Simulation summary

We ran DFT (r2SCAN) on CoAg (R-3m) and found that its mean atomic volume is 14.4 Å^3/atom.

We ran DFT (r2SCAN) on Al4Se3S2 (C2/m) and found that its density ρ is 3.852 g/cm^3, its average nearest-neighbor distance is 2.491 Å, its cell length a is 12.41 Å, its unit cell dimension b is 3.661 Å, its lattice constant c is 9.097 Å and its conventional-cell β is 121.5 degrees.

We ran DFT-PBEsol on Ta2RuPt (Cmmm) (+0.8% uniaxial strain along [001]) and found that its near-Fermi-level density of states (DOS, window half-width ≈ 0.2 eV) is 0.550 states/eV per atom, its E(ε) − E(0) is 0.444 meV atom⁻¹ and its uniaxial stress (tension positive) is 1.519 GPa.

We ran DFT-PBEsol on NaAlSe2 (I-42d) and found that its elastic stiffness constant C44 is 17.03 GPa.

When BaHfPb2O6 (F-43m) is calculated with DFT-PBEsol, the E_f is -2.14 eV/atom.

We ran HSE06+D3(BJ) on VW3Se7Te (P3m1) and found that its maximum local spin moment is 1.113 μB.

We ran AM05 on Au5In (P4/mmm) (remark: doubtful: it includes the strain energy of another functional's geometry) and found that its E_f is -0.04 eV/atom.

We ran MACE-MPA-0 (machine-learned potential) on Mg4Pb (P-3m1) and found that its GH is 13.01 GPa, its VRH-averaged elastic modulus E is 34.97 GPa, its elastic stiffness constant C11 is 55.83 GPa, its elastic stiffness constant C12 is 31.03 GPa, its elastic stiffness constant C13 is 25.36 GPa and its elastic stiffness constant C33 is 62.14 GPa.

We ran DFT (r2SCAN) on Ag2HgGeS4 (I-42m) and found that its E_f is -0.29 eV/atom.

When C6H6In2F2O4 (P-1) (pressurized to 0.5 GPa) is calculated with HSE06+D3, the computed bandgap energy is 4.41 eV.

We ran DFT (r2SCAN) on HgPbF6 (P-3) (remark: doubtful: it includes the strain energy of another functional's geometry) and found that its E_f is -1.78 eV/atom.

We ran optB88-vdW on In2PSb (P-4m2) (at 4.5 GPa) and found that its near-Fermi-level density of states (DOS, window half-width ≈ 0.2 eV) is 0.383 states/eV per atom and its average band velocity magnitude at EF is 9.882 10⁵ m/s.